Computed values

When OsTeS in P2$_1$3, #198 is calculated with r²SCAN, the energy above competing phases is 90 meV/atom. When Cd$_2$LaTlSe$_4$ in R-3m, #166 is calculated with r²SCAN+rVV10, the energy of formation is -1.14 eV per atom. We ran r²SCAN on FePa$_7$ in Cmcm, #63 and found that its net moment is 0.00 μB per atom. When CsCl-type PdZr is calculated with r²SCAN, the calculated band gap is 0.00 eV. We ran r²SCAN on PbO in I4/mmm and found that its mean electron mass is 0.54 electron masses. When RbCl$_3$ in Pa-3, #205 is calculated with r²SCAN+rVV10, the net moment is 0.00 μB per atom. We ran r²SCAN on MgZr2Tl in Fm-3m and found that its net moment is 0.00 μB per atom. When K$_4$P$_3$H$_7$ in R3, #146 is calculated with HSE, the calculated band gap is 3.75 eV. We ran r²SCAN+rVV10 on LiAcSb2S in P4/nmm and found that its width of the hyperbolic range of photon energy is 2.26 eV, its chroma C* is 11, its lightness L* is 82, its redness a* is -4, its yellowness b* is 11 and its least plasma energy over polarisations is 1.42 eV. When antifluorite Rb$_2$O is calculated with HSE, the calculated band gap is 2.76 eV. We ran DD-r²SCANH on SiN in Pbca and found that its calculated band gap is 3.99 eV. We ran r²SCAN+rVV10 on Li2IrPt in P-6m2 and found that its highest plasma frequency of any direction is 8.49 eV and its difference between the highest and the lowest plasma frequency is 7.62 eV. When Be$_2$ThLaSi$_2$ in P-3m1, #164 is calculated with r²SCAN, the net moment is 0.00 μB per atom. When SrI2 in Pnma is calculated with r²SCAN+rVV10, the density is 4.95 g/cm³, the energy above competing phases is 20 meV/atom and the cohesive energy is 3.54 eV/atom. In experiments on SrI2 (Pbca), the density is 4549 kg/m³ (298 K) and the cohesive energy is 234.3 kcal/mol (298 K). When Li$_2$Na$_5$P$_5$O$_{16}$ in C2/c, #15 is calculated with r²SCAN+rVV10, the volume is 12.3 Å³ per atom. We ran r²SCAN on CdTi$_3$B$_4$ in P-6m2, #187 and found that its volume is 11.2 Å³ per atom. When Zn$_2$Pd$_2$Ca in I4/mmm, #139 is calculated with r²SCAN, the energy of formation is -0.57 eV per atom. When In$_3$Lu$_3$SiF$_{22}$ in Fm-3m, #225 is calculated with r²SCAN, the net moment is 0.00 μB per atom. When MoBeSr$_2$N$_4$ in I-4, #82 (gap: HSE06, wavelength: 589, thickness: 500) is calculated with PBE with independent particles and HSE06's gap, where absorption reaches 1 per μm (remark: by direct transitions alone, 0.04 eV above the indirect gap), the photon energy at which absorption reaches 1 per μm is 3.21 eV. When NaAcBi2Te in P4/nmm is calculated with r²SCAN+rVV10, the volume is 32.0 Å³ per atom. When InSmSe$_2$ in R-3m, #166 (temperature: 300, carriers: holes, doping: 19) is calculated with strained cells' stresses (PBEsol), the longitudinal modulus, as AMSET was given it is 73 GPa. When SnAg$_2$K$_2$Se$_4$ in C222, #21 is calculated with r²SCAN+rVV10, the energy above competing phases is 29 meV/atom. When PbSrI$_4$ in P2/c, #13 is calculated with r²SCAN+rVV10, the lowest optical vibration is 21 cm⁻¹ and the top vibration frequency is 138 cm⁻¹. We ran HSE on NbSr$_3$As$_3$O in Pnma, #62 and found that its calculated band gap is 1.76 eV.